When the reaction Mo(C6H6)(CO)2* → Mo(C6H6)(CO)* + CO* on Mo(110) is calculated with RPBE//rev-vdW-DF2 (remark: this method puts whole depositions too far uphill; close to its periodic image, so may depend on the cell's size), the energy change of the surface reaction, each species adsorbed on its own is 0.29 eV.